We ran DFT-LDA on NiCo₂VSi₈ (space group P4/mmm, tetragonal) (P = 4 GPa) and found that its calculated band gap is 0.0 eV.
We ran GGA-PBE on γ-TeO₂ (space group P2₁2₁2₁, orthorhombic) (-0.75% equibiaxial strain in (001)) and found that its calculated band gap is 2.9 eV. In experiments on unstrained TeO2 (α, P41212), the optical gap is 3.75 eV.
We ran HSE06@PBE on ZrSnS₂Se₂ (space group P3m1, trigonal) and found that its calculated band gap is 1.3 eV.
We ran AM05 on ScTaB2 (space group Pmn21) (+1.5% uniaxial strain along [010]) and found that its calculated band gap is 0.0 eV.
We ran GGA-PBE on Mo₃WTe₈ (space group P6̄m2, hexagonal) (+1.2% equibiaxial strain in (0001)) and found that its calculated band gap is 0.8 eV.
We ran TPSS on CaSi (space group F4̄3m, cubic) and found that its calculated band gap is 0.0 eV.
We ran DFT-LDA on In₂CdGeO₆ (space group P6̄m2, hexagonal) and found that its calculated band gap is 0.0 eV.
We ran r²SCAN on HfTiSe4 (space group R-3m) (at 6 GPa) and found that its calculated band gap is 0.0 eV.